DFT results

Q: What does rev-vdW-DF2//r²SCAN+rVV10 give for the reaction N-H* + MoO2Cl2 → N-MoO2Cl* + HCl (first ligand exchange) on silicon (100)-(2×1) surface passivated with one NH2 and one H per dimer, NH2 groups in a line on one side of the dimer row (1.18 nm² simulation cell) (remark: not checked against measurements)?
A: The adsorption energy before reaction, E(adsorbed) − E(separated) is -1.07 eV, the reaction energy after desorption of the gaseous product, relative to the separated reactants is -0.01 eV, the energy change from separated reactants to products still adsorbed on the surface is -0.87 eV and the E_des of the gaseous product is 0.86 eV.